Calculated properties

a-Al2O3/a-SiO2 stack, O atom (bonded to 2 Si at 1.61 to 1.62 Å with an angle of 133°; 5.0 Å from the defect's centre; 1.9 Å into the amorphous SiO2 from the interface) at an O vacancy (charge 0; 3.1 Å into the amorphous SiO2 from the interface) in a stack
functional: PBEsol ΔSCF on HSE06 geometries
remark: atoms' shifts narrowly missed their lab check; one small model of the interface
O 1s CLS vs. the same atom with the defect absent: -0.08 eV
initial-state term of ΔE_B(O 1s) relative to the same atom in the defect-free model: -0.08 eV
final-state contribution to the O 1s core-level shift relative to the same atom without the defect: 0.00 eV

the aqueous cleavage of the Si-C bond of SiF3-C6H5 (a cluster model of a low-k film, as made or after a plasma) by F⁻, 3 further explicit waters, etchant at 1 mol/L, associative path
functional: ωB97M-V/SMD//B3LYP-D4
remark: this method missed its lab check
Gibbs free energy barrier at 25 °C (largest rise from the reactants or any preceding minimum): 117.5 kJ mol⁻¹
log10 of the per-bond transition state theory rate in s⁻¹ at 25 °C in 1 M etchant: -7.8
log10 k_Eyring (second order, per bond, k in L mol⁻¹ s⁻¹, dilute limit, 25 °C): -4.3